Compound	Space group	Theory	Conduction-band effective mass [m0]	lab value
niobia (Nb2O5)	Pmmn	BLYP	0.66	Nb2O5 (α): electron mass = 4 m_e (oxygen-deficient, n-type, Seebeck effect)